First-principles data

monoclinic Mn2SnF8 in C2/m / r²SCAN+U / volume 13 Å³/atom
orthorhombic Ni5Ga in Cmmm / r2SCAN / volume 11 Å³/atom
monoclinic YSc5Sb6 in C2/m / r²SCAN+rVV10 / volume 26 Å³/atom
tetragonal SrCoNiAs2 in I-4m2 / r2SCAN / volume 18 Å³/atom
PdPt4Sb2 in P4/mmm / r2SCAN / volume 18 Å³/atom
trigonal Nb3Fe8Rh in P3m1 / r2SCAN / volume 13 Å³/atom
Na3Y2(BO3)3 in Amm2 / r2SCAN / volume 11 Å³/atom
monoclinic NaZrO(PO4) in C2/c / r2SCAN / volume 13 Å³/atom
tetragonal La2AsS in P4/mmm / r²SCAN+rVV10 / volume 27 Å³/atom
monoclinic Y3ScC2 in C2/m / r²SCAN+rVV10 / volume 22 Å³/atom
monoclinic La2FeAl in Cm / r2SCAN / volume 28 Å³/atom
PaPdGeH in P3m1 / r2SCAN / volume 16 Å³/atom